First-principles data

formula	symmetry	system	theory	remark	result
MoS2	P6_3/mmc	2H polytype, in tension along [10-10], other stresses relaxed	optB88-vdW	the same calculation in r2SCAN+rVV10 missed its lab check	ideal strength in tension (first peak of the true stress vs. strain curve) 24.1 GPa
amorphous phase of In-Ga-Zn-O with 1:4:1 cation stoichiometry	-	O atom (bonded to 1 In and 2 Ga; 3.19 Å from the defect) at interstitial H (charge -1; as a hydroxyl; nearest metals Ga at 2.5 Å, Ga at 2.5 Å, Ga at 2.7 Å, Ga at 2.9 Å and Zn at 2.9 Å)	r2SCAN	not checked against measurements; a learned potential made the glass; metals trap two of the electrons, and in HSE06 such forms are almost never as stable as charge +1; includes a lasting rearrangement of the glass; without the cell's charged background, about 0.2 eV higher per unit of positive charge; with the core hole its sign may differ	initial-state O 1s core-level shift (CLS) from the mean O binding energy in the defect-free film -0.04 eV; initial-state O 1s core-level shift (CLS) from the same atom's binding energy in the pristine structure -0.41 eV
the aqueous conversion of [TiO(C2H4O2)(OH)2]²⁻ (distorted square pyramidal, singlet, ligand bound by 2 alcohol O) to [Ti(C2H4O2)(OH)4]²⁻ (octahedral, singlet, ligand bound by 2 alcohol O)	-	balanced by liquid water; ligand, in any protonation state: ethylene glycol	LC-ωPBE-D3(BJ)/SMD//B3LYP-D4 with no outer waters	not checked against measurements	ΔG° at 25 °C 16.3 kJ/mol
AbbA BccB-stacked GaSe-type Ga2SeTe bilayer, upper layer Te-Ga-Ga-Se and lower layer Se-Ga-Ga-Te from the bottom	-	sites lettered from the bottom, anions in capitals	LDA	not checked against measurements	valence-band maximum (VBM) vs. vacuum above the slab -5.487 eV; conduction band edge Ec relative to the vacuum level on the upper side -4.463 eV
HfF3* → HfF2* + F* on Si-terminated HfSi(210) (b < c < a)	-	-	harmonic transition-state theory on rev-vdW-DF2	this method missed its lab check on barriers	log10 of the forward rate constant in s⁻¹ at 200 °C 0.0; log10 of the forward rate constant in s⁻¹ at 300 °C 2.2; log10 of the forward rate constant in s⁻¹ at 400 °C 3.8; log10(k_rev/s⁻¹) at 300 °C, per site at unit coverages 8.6
rearranged form of amorphous HfO2 with F	-	recoil ejection of HfF4 from the surface, kick along the outward normal to the group HfF4 as a whole with ligands that it shared with its neighbours, which has 2 Hf-O and 3 F-Hf bonds to the surface and whose Hf lies 1.90 Å below the highest atom, 1.19 nm² cell at 0 K	r2SCAN	not checked against measurements; a learned potential made the glass	unrelaxed binding energy of HfF4 (cost of removal as a neutral unit, all atoms fixed) 12.96 eV
(Sr, Ta)-codoped t-Hf0.5Zr0.5O2 (P42/nmc) with dopants on 3.12% and 6.25% of cation sites, respectively	-	stress-free, one quasi-random Zr15Hf14Ta2SrO64 cell	r2SCAN	not checked against measurements; the tetragonal cell is distorted, and is tetragonal only on average	mean optical dielectric constant 4.93
amorphous SiO2 with 4.1 OH per nm²	-	band of the torsion of OH bonded to Si (one mode per cell) at the reacting site before the step O-H* + O-MoOCl3* → (O)2MoOCl2* + HCl (earlier: MoOCl4 binds at O-H and loses Cl as HCl), 1.5 nm² cell	PBEsol	not checked against measurements; one small patch, and a learned potential made the glass; less sure, as it couples to atoms that were held; rough, from few k-points	IR intensity per cell summed over both in-plane directions 67 km/mol
bridged organosilica glass (SiCOH) with 25% CH2 and 75% O bridges (simulated as Si32C16O48H32)	-	reaction Si-C + H2S → Si-SH + H-C of one molecule with one Si-C bond, at one 1.87 Å bond picked for a low transition state, with the attacked Si bonded to 2 O and 2 C, and the leaving C to 2 H and 2 Si at angles of 109°, 110° and 111° to the bond	PBE0-D3(BJ) on r2SCAN+rVV10 geometries	barely checked against measurements; the glass is a bond-switching model; probably about 0.2 eV too low, to judge by coupled cluster on molecules	ΔE‡ (relative to the separated gas molecule and glass) 1.84 eV; activation energy Ea from the lowest-energy pre-reaction state at the bond 2.46 eV
(111)-oriented Si slab with one Si-H bond per top atom, to which 1.7 HF per nm² is then added	-	recoil ejection of Si from the surface, kick along the outward normal to the Si atom and not to its ligands, which has 1 Si-Si, 2 Si-F and 1 Si-H bonds to the surface or its ligands and lies 0.65 Å below the highest atom, 1.15 nm² cell at 0 K	r2SCAN molecular dynamics	this method missed its lab check on differences between elements' cohesive energies; may be off, as the trajectory didn't conserve energy well; it passes close to another atom	threshold recoil energy for ejection of Si as SiHF2 5.08 eV
zinc-blende InP	F-43m	O–O complex (O_P–O_P), charge +1, spin 1/2, about Cs symmetry, nucleus: P with 4 In at 2.56 Å, 6.53 Å from the atom with the most spin, mean of 2 alike	PBEsol on HSE06 geometries	this charge is never the stable one; the isotropic part lacks core polarization; in a test radical the isotropic part was over 25% off the all-electron value	³¹P Fermi contact hyperfine constant 17.8 MHz; ³¹P dipolar HFC A_dip (A∥ = A_iso + 2A_dip) 4.18 MHz
atomic O adlayer on the stepped Rh(211) surface	-	5.6 O atoms/nm²	r2SCAN+rVV10 on rescaled rev-vdW-DF2 geometries	the same calculation in rev-vdW-DF2 missed its lab check on pure metals; the slab may have a lower magnetic state	⟨E_ads⟩ per O, reference H2O(g) − H2(g), negative if exothermic 0.26 eV
Ge	Fd-3m	interstitial Ni at the 30° Shockley partial, Burgers vector 1/6⟨112⟩, line along ⟨110⟩, glide plane (111), core structure: glide set, with its core atoms paired along the line, one defect per 16.1 Å of line	r2SCAN	-	nearest-neighbor distance of Ni at the dislocation core, charge state 0 2.36 Å; q_Löwdin(Ni) at the dislocation core, defect charge q = 0 0.51 e; lowest-energy site to core center distance (q = 0) 1.1 Å; excess Voronoi cell volume in the defect-free core at its preferred segregation site (charge state 0) 4.1 %
HfN	Fm-3m	vacancy-mediated migration of Sn, on Hf's site, paired with a vacancy of Hf	r2SCAN	-	net Bader charge of the Sn atom in the transition state 0.76 e; local magnetic moment on Sn in the transition state 0 Bohr magnetons; relaxation volume at the saddle point 13.1 Å³; closest Sn-N contact in the saddle-point configuration 2.18 Å; closest Sn-Hf contact in the saddle-point configuration 2.63 Å
gaseous Ta(NEt)H3	-	name: (ethylimido)trihydridotantalum	G0W0@ωB97X-D3(BJ)//ωB97X-D3(BJ)	not checked against measurements	ionisation energy of occupied level 1, counted from the highest, degenerate levels grouped 10.0 eV; ionisation energy of occupied level 2, counted from the highest, degenerate levels grouped 11.1 eV; ionisation energy of occupied level 3, counted from the highest, degenerate levels grouped 12.3 eV; ionisation energy of occupied level 4, counted from the highest, degenerate levels grouped 13.3 eV; ionisation energy of occupied level 5, counted from the highest, degenerate levels grouped 13.3 eV; ionisation energy of occupied level 6, counted from the highest, degenerate levels grouped 13.9 eV
reaction MoO2(acac)2* → MoO2(CH3C(O)CHC(CH2)O)(acac)* + H* on Mo(321)	-	acac: acetylacetonate	r2SCAN+rVV10//rev-vdW-DF2	this method puts whole depositions too far uphill	reaction energy at infinite separation of the adsorbed species -1.71 eV